{"compound": "La1 Ru3 Si2", "space_group": "P6/mmm", "system": "+2.4% biaxial strain parallel to (0001)", "method": "PBEsol", "(0001) out-of-plane strain [%]": -3.853}
{"compound": "Bi2FeAlO6", "space_group": "R3", "system": "+2% biaxial strain in the (0001) plane", "method": "PBEsol0", "remark": "not the ground state", "calculated energy band gap [eV]": 3.82}
{"compound": "Al1 N1 P1 Sb1", "space_group": "P3m1", "method": "PBE+D3(BJ)", "density of states within about 0.2 eV of the Fermi energy [states/eV per atom]": 0.169, "⟨v_F⟩ [10⁵ m/s]": 5.403}
{"compound": "Cd3PSb", "space_group": "Cmme", "method": "PET-OMAD-S (machine-learned potential)", "softest optical mode frequency at q = 0 (negative if unstable) [cm^-1]": -51.15}